At the HISS level, interstitial C near the nitrided SiO₂/4H-SiC(11-20) interface (5.3 Å into the amorphous SiO2 from interface 2, bonded to 1 O + 1 Si at charge +2, bonded to 1 O + 2 Si at charge -1) (remark: one site in one model; one charge is only metastable; includes a wider rearrangement of the stack; the same calculation in HSE06 missed its lab check) shows an ε(0/-1) − E_VBM, 4H-SiC of 3.74 eV. According to DD-PBE0 on HSE06 geometries, the In–Cr complex (In_Si–Crᵢ) in diamond cubic silicon (charge 0, spin 5/2, about C3v symmetry, nucleus: Si with 4 Si at 2.35 to 2.36 Å, 4.5 Å from the atom with the most spin, mean of 3 alike) (remark: the isotropic part lacks core polarization) has an isotropic ²⁹Si hyperfine parameter A_iso of -2.92 MHz and a ²⁹Si dipolar hyperfine coupling T (A∥ = a_iso + 2T) of -0.17 MHz.